Simulation summary

B4 zinc monoxide, S-S pair (SO–SO), charge +1, spin 1/2, about Cs symmetry, nucleus: Zn with 3 O at 1.94 to 1.95 Å and 1 S at 2.28 Å, 2.28 Å from the atom with the most spin, mean of 2 alike; PBEsol on HSE06 geometries (remark: this charge is never the stable one; the isotropic part lacks core polarization); isotropic hyperfine coupling constant of ⁶⁷Zn: -4.99 MHz; axial hyperfine parameter b(⁶⁷Zn) (where A∥ = a + 2b): -0.88 MHz
wurtzite AlN (P63mc), Ga on Al's site next to Zn on Al's site, charge 0, spin 1/2, about Cs symmetry, nucleus: Zn with 4 N at 1.96 to 2.21 Å, part of the defect, 2.21 Å from the atom with the most spin; r²SCAN on HSE06 geometries (remark: the isotropic part lacks core polarization); isotropic hyperfine coupling constant of ⁶⁷Zn: -41.2 MHz; axial hyperfine parameter b(⁶⁷Zn) (where A∥ = a + 2b): 9.21 MHz
β-gallium sesquioxide, Zn-vacancy pair (ZnGa–VO), charge 0, spin 1/2, on the O site with 3 Ga at a mean 1.91 Å and the Ga site with 6 O at a mean 2.00 Å, about C1 symmetry, nucleus: Zn with 5 O at 1.96 to 2.16 Å, part of the defect, 3.38 Å from the atom with the most spin; HSE06 (remark: this charge is never the stable one; the isotropic part lacks core polarization); isotropic hyperfine coupling constant of ⁶⁷Zn: 10.6 MHz; axial hyperfine parameter b(⁶⁷Zn) (where A∥ = a + 2b): 2.04 MHz
InGaZnO4 (P2/m), W on In's site next to interstitial F, Ga and Zn ordered in rows, charge +1, spin 1/2, on the In site with 6 O at a mean 2.19 Å, about Cs symmetry, nucleus: Zn with 4 O at 1.96 to 2.05 Å, 3.52 Å from the atom with the most spin, mean of 2 alike; r²SCAN on HSE06 geometries (remark: sensitive to the k-mesh; the isotropic part lacks core polarization); isotropic hyperfine coupling constant of ⁶⁷Zn: 1.95 MHz; axial hyperfine parameter b(⁶⁷Zn) (where A∥ = a + 2b): 0.14 MHz